An O atom (bonded to 2 In and 1 Ga at 1.90 to 2.14 Å) in amorphous In-Ga oxide (In:Ga = 3:1) (defect-free, quenched sample 8) was studied in LAK on r2SCAN geometries (remark: such values missed their lab check; a learned potential made the glass), where its ¹⁷O quadrupolar coupling constant C_Q equals 3.89 MHz.

Within PBEsol on rescaled r2SCAN geometries, the Clᵢ defect in hexagonal niobium diboride in P6/mmm, #191 (alternative low-energy site, Cl coordinated by 2 B, 1.11 Å from the nearest ideal B position) (remark: not checked against measurements; the real crystal is probably full of vacancies, unlike this ideal one; the small cell strains the interstitial, raising its energy) is found to have a ΔE without ZPE vs. the lowest-energy r2SCAN site (Cl next to 1 B) of 0.37 eV.

Within HSE06 hybrid DFT, the W_Hf–S_O complex in baddeleyite-type hafnium dioxide (charge-state-specific ground-state geometry) (remark: the supercell may bias an open shell's anisotropy; not checked against measurements) is found to have a slope of defect formation energy vs. (001) biaxial tensile strain, charge state +1, Fermi level at VBM of -94 meV/% and a rate of change of formation energy with axial tensile strain, stress applied along [100] only, charge +1, electron chemical potential at the valence band maximum of 10 meV/%.

Within HSE06 on r2SCAN geometries, a hydroxyl's O at interstitial H (charge -1; with two electrons trapped on metals) in amorphous Ga-Zn-O with Ga:Zn = 1:5 (remark: such values missed their lab check; a learned potential made the glass; some sites may ionize in a larger cell; most sites include a lasting rearrangement of the glass; most sites are probably less stable than at charge +1) is found to have a ¹⁷O NMR quadrupolar coupling magnitude abs(C_Q), averaged over 30 sites of 5.39 MHz, a 30-site minimum of the magnitude of C_Q = eQV_zz/h for O-17 of 2.85 MHz, a ¹⁷O NMR quadrupolar coupling magnitude abs(C_Q), highest of 30 sites of 7.30 MHz, a 1σ variation over 30 sites in the unsigned ¹⁷O NMR quadrupolar coupling C_Q of 1.10 MHz, a mean magnitude of the ¹⁷O quadrupolar coupling constant C_Q over the 5 sites coordinated by 1 Ga and 1 Zn of 6.04 MHz and a mean magnitude of the ¹⁷O quadrupolar coupling constant C_Q over the 3 sites coordinated by 1 Ga and 2 Zn of 5.51 MHz.

Within r2SCAN+rVV10, the reaction Zn(C2H5)2(g) → ZnC2H5* + C2H5* (dissociative adsorption; ZnC2H5 goes to the N atom and C2H5 to the Al atom) at two bonded surface atoms (bare Al and bare N) on clean (101̄0)-oriented AlN surface (A_cell = 1.23 nm²) is found to have a post-reaction bond distance R(Zn-N) of the newly formed bond of 1.86 Å and a post-reaction bond distance R(C-Al) of the newly formed bond of 2.00 Å.

Within HSE06-D3(BJ)//r2SCAN+rVV10, the ligand transfer F* + Ga(NMe2)3 → NMe2* + GaF(NMe2)2, which hands NMe2 to a top Mg atom (originally bonded to 5 F) on MgF₂(110) surface (1.58 nm² slab cell) (remark: r2SCAN+rVV10 missed its lab check on barriers; a higher saddle may lie on the way; a lower path may exist) is found to have an activation barrier relative to the adsorbed state of 1.90 eV, a relative energy of the transition state, with the separated reactants as zero of -0.30 eV, an activation energy of the reverse reaction, measured from the adsorbed products of 0.18 eV and a max_(i<j) (E_j − E_i) along the reaction path, including desorption of 3.91 eV.

The etch step (*Ge)(*GeCl)(*Si)SiCl + H(g) → Si-H-Ge, with the radical bridging the two atoms whose bond has parted (H• breaking the Si-Ge back bond, from the Si side) on 2×1-reconstructed Si₀.₅Ge₀.₅(100) surface, one Cl per dimer atom (1.22 nm² slab cell) was studied in r2SCAN+rVV10 (remark: one random arrangement of the alloy), where its zero-point correction to the adsorption energy before reaction equals 0.03 eV.

HCO(ad) on an Ir(111) slab preloaded with 1.9 acac ligands per nm² (1.61 nm² cell, acac: acetylacetonate) was studied in r2SCAN+rVV10//rev-vdW-DF2 (remark: the same calculation in rev-vdW-DF2 missed its lab check on clean surfaces), where its ΔE_f (vs. CH₄(g), H₂O(g), H₂(g)) equals 1.21 eV.